First-principles data

Formula & Space group & Case & Functional & Energy of adsorption E$_{ad}$ of H bound to an anion [eV] \\
\hline
Li2MgMn3O8 & P4332 & (100) surface, on: anion & r²SCAN & -1.44 \\
Na$_{4}$Fe$_{5}$Ge$_{4}$Si$_{3}$O$_{24}$ & P1, #1 & (1$\bar{1}$0)-oriented surface, on: anion & r2SCAN+U & -2.38 \\
La$_{2}$Th$_{2}$UO$_{10}$ & R$\bar{3}$m, #166 & (01$\bar{1}$5)-oriented surface, on: anion & r²SCAN & -1.26 \\
γ′-V$_{2}$O$_{5}$ & - & (100)-oriented surface, on: anion & r2SCAN+U & -0.87 \\
CoSc$_{10}$AlTa$_{2}$Nb$_{10}$O$_{48}$ & P1, #1 & (010)-oriented surface, on: anion & r²SCAN & -1.65 \\
Pb$_{2}$O$_{3}$ & P2$_{1}$/c, #14 & (100)-oriented surface & r²SCAN & -1.13 \\
Tl$_{4}$Ca$_{8}$FeTiTa$_{10}$O$_{39}$ & P1, #1 & (001)-oriented surface, on: anion & r²SCAN & -1.40 \\
Na$_{23}$Nb$_{8}$O$_{32}$ & Cm, #8 & (010)-oriented surface, on: anion & r²SCAN & -2.78 \\
PbMo3O6(PO4)2 & P21/m & (100) surface & r2SCAN+U & -0.63 \\
2H-BaMnO$_{3}$ & P6$_{3}$/mmc, #194 & (10$\bar{1}$0)-oriented surface, on: anion & r2SCAN+U & -0.33 \\
NiTi11O24 & Pmma & (001) surface, on: anion & r²SCAN & -2.63 \\
LaBiHfO$_{6}$ & P312, #149 & (0001)-oriented surface, on: anion & r²SCAN & -1.28 \\
NaCa$_{3}$CoO$_{6}$ & C2/c, #15 & (11$\bar{1}$)-oriented surface & r²SCAN & -1.96 \\